DFT results

HSE06 + SOC predicts that rock-salt ZrC has an undoped Seebeck coefficient at room temperature of -9 μV K⁻¹, an undoped Seebeck coefficient at 600 K of -15 μV K⁻¹ and an undoped Seebeck coefficient at 900 K of -19 μV K⁻¹.
DFT (r2SCAN) gives Hf2Al (I4/mcm) an electron–phonon coupling constant λ of 0.55, a proportion of the total e-ph coupling strength λ carried by the three lowest-lying branches of 38 %, a superconducting T_c of 1.4 K, a T_c (anisotropic) of 1.7 K, a McMillan superconducting critical temperature of 1.6 K and a Tc (Allen-Dynes) of 1.6 K.
r²SCAN + SOC gives electrons as charge carriers in AgBS2 (R3c) a maximum PF/τ at room temperature of 14 ×10¹⁰ W/(m K² s), a maximum PF/τ at 600 K of 20 ×10¹⁰ W/(m K² s) and a maximum PF/τ at 900 K of 21 ×10¹⁰ W/(m K² s).
DFT (r2SCAN) predicts that ZnO (P63mc) (at 300 K) has a wavenumber below which modes carry 50% of the heat in a polycrystal with 100 nm grains of 106 cm⁻¹ and a wavenumber below which modes carry 90% of the heat in a polycrystal with 100 nm grains of 204 cm⁻¹.
DFT (r2SCAN) gives BaCaPb (Pnma) (T = 600 K) a lattice heat conductivity of 0.77 W m-1 K-1, a κ_lat without phonon-isotope scattering of 0.77 W m-1 K-1, a phonon thermal conductivity κ_ph in grains of size 100 nm of 0.65 W m-1 K-1, a lattice thermal diffusivity (D_lat) of 0.73 mm²/s, a constant-volume heat capacity of 1.06 MJ/(m³ K) and a heat-capacity-weighted relative anharmonic linewidth (% of phonon frequency) of 2.9.
r²SCAN + SOC gives electrons as charge carriers in ilmenite-type TiSnO3 (R-3) (remark: The undoped crystal's own electrons and holes change the coefficient by 10 μV/K or more up to 10¹⁸ per cm³ at 900 K, and the second set's often at heavier doping and lower temperature too. Those values hang on the gap, and on giving electrons and holes the same relaxation time. r2SCAN usually makes a gap too narrow. HSE06 gives these bands a gap of 1.88 eV) an absolute Seebeck coefficient S(T = 600 K) at doping level N = 1e+18 cm⁻³ of -793 μV K⁻¹, an absolute Seebeck coefficient S(T = 600 K) at doping level N = 1e+19 cm⁻³ of -594 μV K⁻¹, an absolute Seebeck coefficient S(T = 600 K) at doping level N = 1e+20 cm⁻³ of -396 μV K⁻¹ and an absolute Seebeck coefficient S(T = 600 K) at doping level N = 1e+21 cm⁻³ of -196 μV K⁻¹.
HSE06 + SOC predicts that electrons in CdZnSeS (P3m1) has an absolute Seebeck coefficient S(T = 600 K) at doping level N = 1e+18 cm⁻³ of -345 μV K⁻¹, an absolute Seebeck coefficient S(T = 600 K) at doping level N = 1e+19 cm⁻³ of -163 μV K⁻¹ and an absolute Seebeck coefficient S(T = 600 K) at doping level N = 1e+20 cm⁻³ of -49 μV K⁻¹.
r²SCAN+rVV10 predicts that ordered Mg0.5Hg0.5Se (P-4m2) (T = 300 K) has a 50% quantile of the κ_L-weighted phonon frequency distribution of 47 cm⁻¹ and a 90% quantile of the κ_L-weighted phonon frequency distribution of 95 cm⁻¹.
DFT (r2SCAN) gives CaSnO3 (Cmcm) a hole polaron binding energy (Fröhlich model) of 397 meV and a binding energy E_b of the Frohlich electron polaron of 103 meV.
r²SCAN+rVV10 gives ordered CdSnSb1.5As0.5 (C2) (T = 600 K) a lattice heat conductivity of 2.0 W m-1 K-1, a κ_lat without phonon-isotope scattering of 2.0 W m-1 K-1, a phonon thermal conductivity κ_ph in grains of size 100 nm of 1.2 W m-1 K-1, a lattice thermal diffusivity (D_lat) of 1.5 mm²/s, a constant-volume heat capacity of 1.26 MJ/(m³ K) and a heat-capacity-weighted relative anharmonic linewidth (% of phonon frequency) of 4.8.
r²SCAN+rVV10 gives olivine-type Ca2GeS4 (T = 600 K) a 50% quantile of the κ_L-weighted phonon frequency distribution of 45 cm⁻¹ and a 90% quantile of the κ_L-weighted phonon frequency distribution of 126 cm⁻¹.
DFT (r2SCAN) predicts that BaLaSi4N7 (P6_3mc) has a phonon free energy at 50 K of 89 meV per atom, a phonon free energy at 100 K of 88 meV per atom, a phonon free energy at 200 K of 81 meV per atom, a phonon free energy at 298 K of 67 meV per atom, a phonon free energy at 600 K of -4 meV per atom and a phonon free energy at 1000 K of -151 meV per atom.
DFT (r2SCAN) gives kesterite Cu2ZnGeS4 a linear thermal expansion coefficient α_a at room temperature of 11.3 10⁻⁶/K, an α_b (300 K) of 11.3 10⁻⁶/K and an α_c(300 K) of 7.5 10⁻⁶/K.
r²SCAN + SOC predicts that electrons as charge carriers in In3AsSe3 (Pmn2_1) (remark: The undoped crystal's own electrons and holes change the coefficient by 10 μV/K or more up to 10¹⁸ per cm³ at 900 K, and the second set's often at heavier doping and lower temperature too. Those values hang on the gap, and on giving electrons and holes the same relaxation time. r2SCAN usually makes a gap too narrow. HSE06 gives these bands a gap of 1.01 eV) has an absolute Seebeck coefficient S(T = 900 K) at doping level N = 1e+18 cm⁻³ of -269 μV K⁻¹, an absolute Seebeck coefficient S(T = 900 K) at doping level N = 1e+19 cm⁻³ of -185 μV K⁻¹ and an absolute Seebeck coefficient S(T = 900 K) at doping level N = 1e+20 cm⁻³ of -67 μV K⁻¹.
DFT (r2SCAN) gives Ag2HgSiSeS3 (Cm) (remark: signs depend on the cell's orientation) a piezo constant e11 of -0.19 C/m2, a piezo constant e12 of 0.52 C/m2, a piezo constant e13 of 0.28 C/m2, a piezo constant e15 of 0.38 C/m2, a piezo constant e24 of -0.46 C/m2 and a piezo constant e26 of 0.08 C/m2.
DFT (r2SCAN) gives AuIr5S8 (F-43m) a one-dimensional rms displacement of Au atoms at 298 K of 0.105 Å, a one-dimensional rms displacement of Ir atoms at 298 K of 0.071 Å and a one-dimensional rms displacement of S atoms at 298 K of 0.077 Å.
DFT (r2SCAN) gives Sc2OSe2 (C2/m) a √⟨u_a²⟩ of Se at 298 K of 0.090 Å, a u_rms(Se) along b at 298 K of 0.075 Å and a u_rms of Se along c at 298 K of 0.090 Å.
DFT (r2SCAN) predicts that γ-Li3VO4 (T = 300 K) has a 50% quantile of the κ_L-weighted phonon frequency distribution of 78 cm⁻¹ and a 90% quantile of the κ_L-weighted phonon frequency distribution of 185 cm⁻¹.
DFT (r2SCAN) gives CsOH (Pnma) an upper limit of the phonon spectrum of 3631 cm⁻¹, a maximum ω_LO(Γ) of 3631 cm⁻¹, a phonon band center of 645 cm⁻¹, a Θ_D from the first moment of the phonon DOS of 1238 K, a widest gap in the phonon density of states of 2690 cm⁻¹ and a ZPE of 120.0 meV per atom.
r²SCAN+rVV10 gives ordered In0.2Al0.8Sb (Imm2) (T = 600 K) an a-axis lattice thermal conductivity of a single 100 nm grain of 5.1 W m-1 K-1, an intragrain lattice thermal conductivity along b for a grain size of 100 nm of 2.6 W m-1 K-1 and an intragranular κ_lat along the c axis (grain size 100 nm) of 3.4 W m-1 K-1.
DFT (r2SCAN) predicts that wolframite-type MgWO4 (P2/c) (at 600 K) has a 50% quantile of the κ_L-weighted phonon frequency distribution of 76 cm⁻¹ and a 90% quantile of the κ_L-weighted phonon frequency distribution of 370 cm⁻¹.
r²SCAN+rVV10 predicts that Pr2BC (C2/m) (remark: In frozen waves, with the same functional and other k-points, the mode nearest to the one at 300 cm⁻¹ lies at 313, so that frequency is doubtful) has a percent change in lattice parameter a per 1% change in volume of 0.59, a relative change in lattice constant b (%) for a volume expansion of 1% of 0.27 and a Δc/c_0 in percent at a ΔV/V_0 of 1% of 0.30.
HSE06 + SOC predicts that electrons as charge carriers in SiC (P3m1) has an absolute Seebeck coefficient S(T = 300 K) at doping level N = 1e+18 cm⁻³ of -473 μV K⁻¹, an absolute Seebeck coefficient S(T = 300 K) at doping level N = 1e+19 cm⁻³ of -279 μV K⁻¹, an absolute Seebeck coefficient S(T = 300 K) at doping level N = 1e+20 cm⁻³ of -111 μV K⁻¹ and an absolute Seebeck coefficient S(T = 300 K) at doping level N = 1e+21 cm⁻³ of -24 μV K⁻¹.
HSE06 + SOC predicts that Ba2MgBiSb (Cmc2_1) has an undoped thermopower at 600 K with ∇T along a of -254 μV K⁻¹, an undoped thermopower at 900 K with ∇T along a of -218 μV K⁻¹, an intrinsic Seebeck coefficient along the b axis at 600 K of 324 μV K⁻¹, an intrinsic Seebeck coefficient along the b axis at 900 K of 262 μV K⁻¹, a thermoelectric power of the undoped crystal parallel to the c axis at 600 K of -178 μV K⁻¹ and a thermoelectric power of the undoped crystal parallel to the c axis at 900 K of -122 μV K⁻¹.